At the r2SCAN meta-GGA level, an In atom (bonded to 6 O; 3.91 Å from the defect) at interstitial H (charge +1; as a hydroxyl; nearest metals Zn at 2.5 Å, In at 2.6 Å, Zn at 2.7 Å, Ga at 2.9 Å and Zn at 2.9 Å) in non-crystalline In–Ga–Zn oxide with [In]:[Ga]:[Zn] = 2:1:1 (remark: not checked against measurements; a learned potential made the glass; includes a lasting rearrangement of the glass; without the cell's charged background, about 0.2 eV higher per unit of positive charge; with the core hole its sign may differ) shows an initial-state In 1s binding-energy shift (relative to its element's mean in the defect-free film) of 0.68 eV and an initial-state In 1s binding-energy shift (relative to the same atom without the defect) of 0.11 eV.
According to r2SCAN meta-GGA, an In atom (bonded to 4 O; 3.09 Å from the defect) at interstitial H (charge -1; as a hydroxyl; nearest metals Zn at 2.4 Å, Zn at 2.5 Å, Zn at 2.5 Å, Zn at 2.6 Å and In at 3.0 Å) in amorphous InZnO_x (In/Zn = 2/1) (remark: not checked against measurements; a learned potential made the glass; it may ionize in a larger cell; metals trap two of the electrons, and in HSE06 such forms are almost never as stable as charge +1; without the cell's charged background, about 0.2 eV higher per unit of positive charge; with the core hole its sign may differ) has an initial-state In 1s binding-energy shift (relative to its element's mean in the defect-free film) of 0.29 eV and an initial-state In 1s binding-energy shift (relative to the same atom without the defect) of 0.01 eV.
According to r2SCAN meta-GGA, an In atom (bonded to 5 O; 2.74 Å from the defect) at interstitial H (charge +1; as a hydroxyl; nearest metals In at 2.5 Å, In at 2.7 Å, In at 2.7 Å, In at 2.8 Å and In at 2.9 Å) in amorphous InGaO_x (In/Ga = 2/1) (remark: not checked against measurements; a learned potential made the glass; without the cell's charged background, about 0.2 eV higher per unit of positive charge; with the core hole its sign may differ) has an initial-state In 1s binding-energy shift (relative to its element's mean in the defect-free film) of 0.50 eV and an initial-state In 1s binding-energy shift (relative to the same atom without the defect) of 0.15 eV.
According to r2SCAN meta-GGA, an In atom (bonded to 4 O; to 5 O without the defect; 2.54 Å from the defect) at an O vacancy holding one H (charge +1; as H on metal; the missing O was bonded to 1 In, 1 Ga and 2 Zn; nearest metals Ga at 1.8 Å, Zn at 2.0 Å, In at 2.5 Å, Zn at 2.6 Å and Ga at 3.2 Å) in non-crystalline In–Ga–Zn oxide with [In]:[Ga]:[Zn] = 1:1:4 (remark: not checked against measurements; a learned potential made the glass; without the cell's charged background, about 0.2 eV higher per unit of positive charge; with the core hole its sign may differ) has an initial-state In 1s binding-energy shift (relative to its element's mean in the defect-free film) of 0.77 eV and an initial-state In 1s binding-energy shift (relative to the same atom without the defect) of 0.48 eV.
According to r2SCAN meta-GGA, an In atom (bonded to 5 O; 3.82 Å from the defect) at an O vacancy holding one H (charge -1; as H on metal; the missing O was bonded to 3 In; nearest metals In at 2.0 Å, In at 2.1 Å, In at 2.3 Å, In at 3.1 Å and In at 3.3 Å) in non-crystalline In–Ga–Zn oxide with [In]:[Ga]:[Zn] = 4:1:1 (remark: not checked against measurements; a learned potential made the glass; metals trap two of the electrons, and in HSE06 such forms are almost never as stable as charge +1; includes a lasting rearrangement of the glass; without the cell's charged background, about 0.2 eV higher per unit of positive charge; with the core hole its sign may differ) has an initial-state In 1s binding-energy shift (relative to its element's mean in the defect-free film) of -0.25 eV and an initial-state In 1s binding-energy shift (relative to the same atom without the defect) of -0.45 eV.
At the r2SCAN meta-GGA level, an In atom (bonded to 6 O; 2.61 Å from the defect) at interstitial H (charge +1; as a hydroxyl; nearest metals Ga at 2.3 Å, In at 2.6 Å, Ga at 2.7 Å, In at 2.9 Å and In at 2.9 Å) in amorphous InGaO_x (In/Ga = 1/5) (remark: not checked against measurements; a learned potential made the glass; without the cell's charged background, about 0.2 eV higher per unit of positive charge; with the core hole its sign may differ) shows an initial-state In 1s binding-energy shift (relative to its element's mean in the defect-free film) of 0.35 eV and an initial-state In 1s binding-energy shift (relative to the same atom without the defect) of 0.09 eV.
At the r2SCAN meta-GGA level, an In atom (bonded to 6 O; to 5 O without the defect; 3.64 Å from the defect) at an O vacancy with one H 2.7 Å away (charge -1; as H on metal; the missing O was bonded to 3 In; the metals nearest to the vacant site are Ga at 1.6 Å, In at 2.1 Å, In at 2.1 Å, In at 2.2 Å and In at 3.9 Å) in non-crystalline In–Ga–Zn oxide with [In]:[Ga]:[Zn] = 10:1:1 (remark: not checked against measurements; a learned potential made the glass; it may ionize in a larger cell; metals trap two of the electrons, and in HSE06 such forms are almost never as stable as charge +1; without the cell's charged background, about 0.2 eV higher per unit of positive charge; with the core hole its sign may differ) shows an initial-state In 1s binding-energy shift (relative to its element's mean in the defect-free film) of 0.33 eV and an initial-state In 1s binding-energy shift (relative to the same atom without the defect) of 0.16 eV.
According to r2SCAN meta-GGA, an In atom (bonded to 6 O; 2.93 Å from the defect) at interstitial H (charge +1; as a hydroxyl; nearest metals In at 2.6 Å, In at 2.7 Å, In at 2.7 Å, In at 2.9 Å and In at 2.9 Å) in In₂O₃ (amorphous) (remark: not checked against measurements; a learned potential made the glass; without the cell's charged background, about 0.2 eV higher per unit of positive charge; with the core hole its sign may differ) has an initial-state In 1s binding-energy shift (relative to its element's mean in the defect-free film) of -0.13 eV and an initial-state In 1s binding-energy shift (relative to the same atom without the defect) of 0.08 eV.
According to r2SCAN meta-GGA, an In atom (bonded to 5 O; 4.00 Å from the defect) at an O vacancy holding two H (charge +2; as one H on metal and a hydroxyl; the missing O was bonded to 3 In and 1 Ga; nearest metals In at 2.1 Å, Ga at 2.2 Å, In at 2.2 Å, In at 2.5 Å and In at 3.4 Å) in amorphous In-Ga oxide (In:Ga = 3:1) (remark: not checked against measurements; a learned potential made the glass; without the cell's charged background, about 0.2 eV higher per unit of positive charge; with the core hole its sign may differ) has an initial-state In 1s binding-energy shift (relative to its element's mean in the defect-free film) of 0.32 eV and an initial-state In 1s binding-energy shift (relative to the same atom without the defect) of 0.14 eV.
At the r2SCAN meta-GGA level, an In atom (bonded to 6 O; 2.74 Å from the defect) at interstitial H (charge -1; as a hydroxyl; nearest metals Zn at 2.3 Å, Zn at 2.5 Å, Zn at 2.7 Å, In at 2.7 Å and In at 2.7 Å) in amorphous In-Zn oxide (In:Zn = 1:3) (remark: not checked against measurements; a learned potential made the glass; it may ionize in a larger cell; metals trap two of the electrons, and in HSE06 such forms are almost never as stable as charge +1; without the cell's charged background, about 0.2 eV higher per unit of positive charge; with the core hole its sign may differ) shows an initial-state In 1s binding-energy shift (relative to its element's mean in the defect-free film) of 0.12 eV and an initial-state In 1s binding-energy shift (relative to the same atom without the defect) of -0.04 eV.
At the r2SCAN meta-GGA level, an In atom (bonded to 5 O; to 6 O without the defect; 2.57 Å from the defect) at an O vacancy holding two H (charge 0; as two H on metals; the missing O was bonded to 3 In and 1 Zn; nearest metals In at 2.0 Å, In at 2.1 Å, Zn at 2.5 Å, In at 2.6 Å and Zn at 3.2 Å) in non-crystalline In–Ga–Zn oxide with [In]:[Ga]:[Zn] = 2:1:3 (remark: not checked against measurements; a learned potential made the glass; with the core hole its sign may differ) shows an initial-state In 1s binding-energy shift (relative to its element's mean in the defect-free film) of 0.42 eV and an initial-state In 1s binding-energy shift (relative to the same atom without the defect) of 0.32 eV.
According to r2SCAN meta-GGA, an In atom (bonded to 5 O; 3.45 Å from the defect) at an O vacancy holding one H (charge +1; as H on metal; the missing O was bonded to 1 In and 2 Zn; nearest metals Zn at 1.8 Å, Zn at 1.9 Å, In at 2.4 Å, In at 3.4 Å and Zn at 3.5 Å) in amorphous InZnO_x (In/Zn = 1/1) (remark: not checked against measurements; a learned potential made the glass; without the cell's charged background, about 0.2 eV higher per unit of positive charge; with the core hole its sign may differ) has an initial-state In 1s binding-energy shift (relative to its element's mean in the defect-free film) of 0.10 eV and an initial-state In 1s binding-energy shift (relative to the same atom without the defect) of 0.07 eV.
According to r2SCAN meta-GGA, an In atom (bonded to 6 O; 3.90 Å from the defect) at an O vacancy (charge +2; the missing O was bonded to 2 In and 1 Ga; nearest metals In at 2.3 Å, In at 2.4 Å, Ga at 3.3 Å, In at 3.4 Å and In at 3.6 Å) in amorphous In-Ga oxide (In:Ga = 1:1) (remark: not checked against measurements; a learned potential made the glass; without the cell's charged background, about 0.2 eV higher per unit of positive charge; with the core hole its sign may differ) has an initial-state In 1s binding-energy shift (relative to its element's mean in the defect-free film) of 0.26 eV and an initial-state In 1s binding-energy shift (relative to the same atom without the defect) of 0.13 eV.
According to r2SCAN meta-GGA, an In atom (bonded to 4 O; to 5 O without the defect; 2.54 Å from the defect) at an O vacancy (charge +2; the missing O was bonded to 3 In; nearest metals In at 2.4 Å, In at 2.5 Å, In at 3.0 Å, Zn at 3.1 Å and In at 3.2 Å) in non-crystalline In–Ga–Zn oxide with [In]:[Ga]:[Zn] = 3:1:1 (remark: not checked against measurements; a learned potential made the glass; without the cell's charged background, about 0.2 eV higher per unit of positive charge; with the core hole its sign may differ) has an initial-state In 1s binding-energy shift (relative to its element's mean in the defect-free film) of 0.17 eV and an initial-state In 1s binding-energy shift (relative to the same atom without the defect) of 0.43 eV.
At the r2SCAN meta-GGA level, an In atom (bonded to 6 O; 3.31 Å from the defect) at an O vacancy holding two H (charge 0; as two H on metals; the missing O was bonded to 3 In; nearest metals In at 2.0 Å, In at 2.1 Å, In at 2.2 Å, In at 3.3 Å and Zn at 3.3 Å) in amorphous InZnO_x (In/Zn = 5/1) (remark: not checked against measurements; a learned potential made the glass; with the core hole its sign may differ) shows an initial-state In 1s binding-energy shift (relative to its element's mean in the defect-free film) of 0.00 eV and an initial-state In 1s binding-energy shift (relative to the same atom without the defect) of 0.04 eV.
At the r2SCAN meta-GGA level, an In atom (bonded to 6 O; 3.56 Å from the defect) at an O vacancy (charge +2; the missing O was bonded to 1 Ga and 2 Zn; nearest metals Ga at 2.2 Å, Zn at 2.4 Å, Zn at 2.6 Å, Ga at 3.2 Å and Ga at 3.5 Å) in amorphous In-Ga-Zn oxide (In:Ga:Zn = 1:4:1) (remark: not checked against measurements; a learned potential made the glass; includes a lasting rearrangement of the glass; without the cell's charged background, about 0.2 eV higher per unit of positive charge; with the core hole its sign may differ) shows an initial-state In 1s binding-energy shift (relative to its element's mean in the defect-free film) of -0.23 eV and an initial-state In 1s binding-energy shift (relative to the same atom without the defect) of 0.32 eV.